Calculated properties

Crystal & Symmetry & Case & Functional & Relative DMFT spectral weight of the magnetic ions at the poorer gap edge (taken as 0 for no gap or a gap set by a wide band) [%] \\
\hline
Fe5SiB2 & I4/mcm, no. 140 & double counting: fixed, kelvin: 600 & r2SCAN+DMFT at 600 K with a fixed double counting & 0.00 \\